Simulation summary

Task: estimate the r2SCAN meta-GGA result for near-interface V_N, SiO2 on the polar faces of GaN (3.9 Å into the GaN from interface 1, the Ga face, (0001), of GaN against SiO2, at a site bonded to 4 Ga) (remark: one site in one model; shallow levels aren't counted).
Answer: stable charge with the Fermi level at the VBM of GaN 1 e and stable charge with the Fermi level at the CBM of GaN 0.00 e

Task: estimate the TASK result for an N vacancy with added F near the interface of Al2O3 on GaN(0001) (1.5 Å into the GaN from interface 1, the Ga face, (0001), of GaN against Al2O3) (remark: one site in one model; shallow levels aren't counted).
Answer: stable charge with the Fermi level at the VBM of GaN 2 e and stable charge with the Fermi level at the CBM of GaN 0.00 e

Task: estimate the HISS result for H_i at the Si3N4/GaN interface for both polarities of GaN (0.9 Å into the amorphous Si3N4 from interface 2, the N face, (000-1), of GaN against Si3N4, bonded to 1 N at charge +1, bonded to 1 Si at charge -1) (remark: one site in one model; shallow levels aren't counted).
Answer: stable charge with the Fermi level at the VBM of GaN 1 e and stable charge with the Fermi level at the CBM of GaN -1 e

Q: What does TASK give for an N dangling bond bonded to three Ga in the Al2SiO5/GaN(0001) interfacial region (1.3 Å into the GaN from interface 2, the N face, (000-1), of GaN against Al2SiO5) (remark: one site in one model; shallow levels aren't counted)?
A: The stable charge with the Fermi level at the VBM of GaN is 0.00 e and the stable charge with the Fermi level at the CBM of GaN is -1 e.